Compound	Case	Method	Surface deformation energy [eV]	Adsorbate strain energy (distortion/interaction analysis) [eV]	E_int between the deformed adsorbate and surface [eV]	Adsorption energy contribution from nonlocal vdW correlation [eV]	Adsorption-induced change in zero-point energy [eV]	Highest-frequency harmonic mode of the adsorbate [1/cm]
RuO4/α-cristobalite SiO2(101), single-silanol density 4.9 nm⁻²	coverage 0.61 per nm², intact	r2SCAN+rVV10	0.03	0.00	-0.48	-0.24	0.02	987
H2S on the chlorinated monoclinic HfO2(-111) slab, terminal Cl at 2.3 nm⁻² and bridging Cl at 6.9 nm⁻²	coverage 0.76 per nm², intact	r2SCAN+rVV10	0.01	0.00	-0.26	-0.13	0.04	2697
CN adsorbate on a hydroxylated α-Al2O3(0001) surface with a bridging OH coverage of 15.3 per nm²	coverage 0.73 per nm², intact	r2SCAN+rVV10	0.26	0.01	-1.44	-0.14	0.05	2051